Calculated properties

Calculations on WMoO6 (R3m, rhombohedral) (at a pressure of 4 GPa) with DFT-HSE06 yield a lowest optical phonon frequency at Γ (imaginary shown as negative) of -71.99 cm⁻¹.

With PET-OMAD-S (machine-learned potential), we obtain for SrMgIn2Al (I-4m2) a lowest optical phonon frequency at Γ (imaginary shown as negative) of 59.39 cm⁻¹.

With DFT-r2SCAN, we obtain for Au4Si (I-42m, tetragonal) a lowest optical phonon frequency at Γ (imaginary shown as negative) of 30.79 cm⁻¹.

With DFT-PBEsol, we obtain for trigonal barium silicide (shear strain of +1.8% between the [0001] and [1-100] directions) a lowest optical phonon frequency at Γ (imaginary shown as negative) of 138.4 cm⁻¹, a λe-ph of 0.421 and a 300 K electron mean free path of 7.818 nm.

Calculations on Rb2TeS2 (Cmc21, orthorhombic) with HISS yield a lowest optical phonon frequency at Γ (imaginary shown as negative) of 41.20 cm⁻¹.

Calculations on HfAuAl (P-6m2) with GAM yield a lowest optical phonon frequency at Γ (imaginary shown as negative) of 82.08 cm⁻¹.

With DFT-r2SCAN, we obtain for AgInSiSe4 (I-4, tetragonal) a lowest optical phonon frequency at Γ (imaginary shown as negative) of 45.38 cm⁻¹, an average κL at 300 K of 1.988 W/mK, a phonon thermal conductivity κph in the plane normal to c at 300 K of 2.022 W/mK, a κph ∥ c at 300 K of 1.922 W/mK and a κl,avg (300 K, no isotope scattering) of 2.006 W/mK.

With DFT-r2SCAN, we obtain for Y2RhGe (Amm2, orthorhombic) (fixed Y2AuGe cell) a lowest optical phonon frequency at Γ (imaginary shown as negative) of 74.25 cm⁻¹.

Calculations on HgP2 (Pna21, orthorhombic) (-0.75% [001] uniaxial strain) with DFT-PBEsol yield a lowest optical phonon frequency at Γ (imaginary shown as negative) of 41.69 cm⁻¹, an average high-frequency dielectric constant of 13.26 and an isotropically averaged refractive index n(λ → ∞) of 3.641.

Calculations on PdMgSn (F-43m, cubic) with DFT-PBEsol yield a lowest optical phonon frequency at Γ (imaginary shown as negative) of 155.4 cm⁻¹.

Experimentally, unstrained AlAs (F-43m) has a refractive index of 3.1 (approximate). Experimentally, unstrained AlAs (zincblende, F-43m) has an electronic permittivity of 8.16. With DFT-PBEsol, we obtain for zinc-blende AlAs (F-43m) (-3% uniaxial strain along [110]) a lowest optical phonon frequency at Γ (imaginary shown as negative) of 354.9 cm⁻¹, an average high-frequency dielectric constant of 9.479 and an isotropically averaged refractive index n(λ → ∞) of 3.079.

With PET-OMat-S (machine-learned potential), we obtain for VMnGa (I4mm, tetragonal) (+0.75% [001] uniaxial strain) a lowest optical phonon frequency at Γ (imaginary shown as negative) of 181.3 cm⁻¹.

Calculations on Cd2Mg2SSe3 (P3m1, trigonal) with PET-OMAD-S (machine-learned potential) yield a lowest optical phonon frequency at Γ (imaginary shown as negative) of 29.86 cm⁻¹, an average κL at 300 K of 4.851 W/mK, a phonon thermal conductivity κph in the plane normal to c at 300 K of 5.659 W/mK, a κph ∥ c at 300 K of 3.234 W/mK and a κl,avg (300 K, no isotope scattering) of 4.975 W/mK.

Calculations on Cs2AuCuSe2 (C2/m, monoclinic) with DFT-PBEsol yield a lowest optical phonon frequency at Γ (imaginary shown as negative) of 22.99 cm⁻¹, an average high-frequency dielectric constant of 4.916 and an isotropically averaged refractive index n(λ → ∞) of 2.217.

Calculations on SnGe4Pb (Imm2) (at 3 GPa) with optB88-vdW yield a lowest optical phonon frequency at Γ (imaginary shown as negative) of 16.86 cm⁻¹.

With DFT (LDA), we obtain for infinite-layer SrCuO2 (P4/mmm) (-0.8% biaxial strain in the (001) plane) a lowest optical phonon frequency at Γ (imaginary shown as negative) of 156.9 cm⁻¹.